With transition-state theory on r2SCAN+rVV10, we obtain for one He atom in In2O3 (amorphous) (at one cell's bottleneck, in a ring of 4 In and 4 O atoms, centred 1.68 Å from the nearest atom of the undisturbed glass, closest contact He to O 2.03 Å) (remark: not checked against measurements; a learned potential made the glass; a lower path may be missing; uncertain by an order of magnitude or more; a real film may be far more permeable) a log10 of the permeability in mol/(m s Pa) (that cell's, dilute gas, 25 °C) of -48.1, a log10 of the permeability in mol/(m s Pa) (that cell's, dilute gas, 200 °C) of -35.2 and a log10 of the permeability in mol/(m s Pa) (that cell's, dilute gas, 400 °C) of -28.7.